Calculated properties

PBEsol+DMFT run on Pt3Ni in P-6m2, neutral Ni vacancy, 36-atom cell finished: largest lasting moment of a d shell in the paramagnet = 0.613 μB, largest instantaneous moment of a d shell = 1.079 μB
vdW-DF-cx run on CoPt2Ni in R-3m, (11-20) surface, 5.3 Å film finished: calculated band gap = 0.00 eV
DFT (LDA) run on Zn10Cu2Mg in P-1, No. 2, neutral Mg_Cu, supercell of 26 atoms finished: density of states within about 0.4 eV of the Fermi level = 0.307 states/eV per atom
DFT-PBEsol run on Pt6Hf4CdMg3 in Pm, No. 6 (remark: doubtful: it relaxed to a cell whose proportions differ from the given one's by over 8%) finished: volume = 18.4 Å³/atom
DFT (LDA) run on NbYSe4 in I4_1/a, No. 88 finished: calculated band gap = 0.28 eV
DFT-HSE06 run on AlGaAs2(100) surface in Imm2, No. 44, 9.3 Å slab finished: calculated smallest direct gap = 0.511 eV
optB86b-vdW run on CaC6 in R-3m, No. 166, La_Ca, sublattice concentration 1/8 finished: density of states within about 0.4 eV of the Fermi level = 0.212 states/eV per atom
DFT-PBEsol run on Fe3S8 in R-3, No. 148, neutral V_S (4-fold site), supercell of 33 atoms finished: density of states within about 0.4 eV of the Fermi level = 0.605 states/eV per atom, spin polarisation near the Fermi level = -9.92 %, net spin moment of the cell = 4.219 μB, largest spin moment on one atom = 0.495 μB